DFT-PBEsol run on Mo₃AlGa₂Sb₃ (molybdenum aluminum gallium antimonide) (space group Fmm2, #42) finished: E_form = -0.1 eV/atom
BEEF-vdW run on Sc-Pt-Al compound ScPtAl (space group P6̄2m, #189) finished: E_form = -1.1 eV/atom
DFT (LDA) run on SnInAsSe (space group P3m1, #156) (remark: doubtful: it includes the strain energy of another functional's geometry) finished: E_form = -0.2 eV/atom
DFT-HSE06 run on La₂CuGe (lanthanum copper germanide) (space group Fm3̄m, #225) finished: E_form = -0.5 eV/atom
MACE-MPA-0 (machine-learned potential) run on LuB₂C₂ (space group P4/mbm, #127) finished: E_form = -0.5 eV/atom
r2SCAN+rVV10 run on Pb₂SnI₆ (lead tin iodide) (space group C2/m, #12) finished: E_form = -0.9 eV/atom
PET-MAD-S 1.6+D3(BJ) (machine-learned potential) run on Cs₂PbZnF₆ (cesium lead zinc fluoride) (space group Fm3̄m, #225) finished: E_form = -2.8 eV/atom
optB88-vdW run on W-Ir-Rh compound W₂IrRh (space group P4/mmm, #123) finished: E_form = -0.2 eV/atom
r2SCAN+D3(BJ) run on PtNiTe₄ (platinum nickel telluride) (space group C2/m, #12) finished: E_form = -0.3 eV/atom
MS1 run on Ni₈Al₃B (nickel aluminum boride) (space group P422, #89) finished: E_form = -0.2 eV/atom
DFT-PBEsol run on ordered In₀.₅Al₀.₅Si (space group P4/mmm, #123) finished: E_form = 0.3 eV/atom
DFT (LDA) run on ordered Ta₀.₅Nb₁.₅CN (space group P6̄m2, #187) (remark: doubtful: it includes the strain energy of another functional's geometry) finished: E_form = -1.2 eV/atom
DFT-PBEsol run on BAl₂N₃ (space group Cmc2₁, #36) finished: E_form = -1.3 eV/atom
r2SCAN+SOC run on Cu₂GaBSe₄ (space group I4̄, #82) finished: E_form = -0.4 eV/atom
DFT-r2SCAN run on TiMoC₂ (titanium molybdenum carbide) (space group R3m, #160) finished: E_form = -0.6 eV/atom
rSCAN run on Hf-Ta-In compound Hf₂TaIn (space group P4/mmm, #123) finished: E_form = -0.1 eV/atom
SG4 run on ordered ZnS₀.₂Se₀.₆Te₀.₂ (space group Imm2, #44) finished: E_form = -0.6 eV/atom
DFT-r2SCAN run on ScZrSnN (scandium zirconium tin nitride) (space group P6̄m2, #187) finished: E_form = -1.3 eV/atom
MS-PBEl run on ordered BeCd₀.₅Zn₀.₅Se₂ (space group R3m, #160) finished: E_form = -0.6 eV/atom
DFT-HSE06 run on AgGa2Ge5 (space group Fmmm) (remark: doubtful: it relaxed to a cell whose proportions differ from the given one's by over 8%) finished: E_form = 0.3 eV/atom
MACE-MPA-0 (machine-learned potential) run on SrHg2In2 (space group I4/mmm) finished: E_form = -0.3 eV/atom
PET-OMAD-S (machine-learned potential) run on Ba-Mg-Ga compound BaMgGa₃ (space group I4̄m2, #119) finished: E_form = -0.4 eV/atom
DFT-HSE06 run on Cu₃In₂AlO₆ (copper indium aluminum oxide) (space group C2/m, #12) (remark: doubtful: it includes the strain energy of another functional's geometry) finished: E_form = -1.5 eV/atom
MS-PBEl run on Ba2ZnO3 (space group Immm) finished: E_form = -2.1 eV/atom
MS-B86bl run on ordered Ba₀.₅Ca₀.₅Ag₂S₂ (space group C2/m, #12) finished: E_form = -0.8 eV/atom
DFT-PBEsol run on ZrNi₆Si₄ (zirconium nickel silicide) (space group P6̄m2, #187) finished: E_form = -0.8 eV/atom
DFT-PBEsol run on YCoAl2 (space group Cmcm) finished: E_form = -0.6 eV/atom
DFT-HSE06 run on Li₂TlPBr₆ (space group R3̄, #148) finished: E_form = -1.0 eV/atom
DFT-HSE06 run on BePb₂SSe₂ (space group P3̄m1, #164) (remark: doubtful: it includes the strain energy of another functional's geometry) finished: E_form = -0.4 eV/atom
DFT-r2SCAN run on Cd3Mg2S5 (space group I-4m2) finished: E_form = -1.2 eV/atom
BEEF-vdW run on ordered Cs₀.₂₅Rb₀.₂₅K₀.₅I (space group P2/m, #10) finished: E_form = -1.7 eV/atom
PET-OMat-S (machine-learned potential) run on ordered MgGe₀.₅Si₀.₅N₂ (space group I4̄, #82) finished: E_form = -0.9 eV/atom